a model fitted to full electron-phonon transport (PBEsol, on bands fitted to HSE06's, with spin-orbit coupling) run on RbAu (space group Pm-3m), carriers: holes finished: p-type PF_max (averaged over directions, model fitted to full electron-phonon matrix elements) = 4.6 μW/(cm K²)
a model fitted to full electron-phonon transport (PBEsol, on bands fitted to HSE06's, with spin-orbit coupling) run on BeSiSb2 (space group Pna2_1, orthorhombic) finished: p-type PF_max (averaged over directions, model fitted to full electron-phonon matrix elements) = 46 μW/(cm K²)
a model fitted to full electron-phonon transport (PBEsol, on bands fitted to HSE06's, with spin-orbit coupling) run on Au2GaAlO4 (space group P-3m1, trigonal), carriers: holes finished: p-type PF_max (averaged over directions, model fitted to full electron-phonon matrix elements) = 60 μW/(cm K²)
a model fitted to full electron-phonon transport (PBEsol, on bands fitted to HSE06's, with spin-orbit coupling) run on CaAl2Si2-type BaMg2As2 (space group P-3m1, trigonal), carriers: holes finished: p-type PF_max (averaged over directions, model fitted to full electron-phonon matrix elements) = 8.3 μW/(cm K²)
a model fitted to full electron-phonon transport (PBEsol, on bands fitted to HSE06's, with spin-orbit coupling) run on CdBe5Se6 (space group P-4m2, tetragonal), carriers: holes finished: p-type PF_max (averaged over directions, model fitted to full electron-phonon matrix elements) = 5.8 μW/(cm K²)
a model fitted to full electron-phonon transport (PBEsol, on bands fitted to HSE06's, with spin-orbit coupling) run on Hg2GeSe4 (space group I-4), carriers: holes finished: p-type PF_max (averaged over directions, model fitted to full electron-phonon matrix elements) = 9.7 μW/(cm K²)
a model fitted to full electron-phonon transport (PBEsol, on bands fitted to HSE06's, with spin-orbit coupling) run on CdBe3Se4 (space group Pmn2_1, orthorhombic), carriers: holes finished: p-type PF_max (averaged over directions, model fitted to full electron-phonon matrix elements) = 7.4 μW/(cm K²)
a model fitted to full electron-phonon transport (PBEsol, on bands fitted to HSE06's, with spin-orbit coupling) run on zinc-blende gallium(III) phosphide finished: p-type PF_max (averaged over directions, model fitted to full electron-phonon matrix elements) = 25 μW/(cm K²)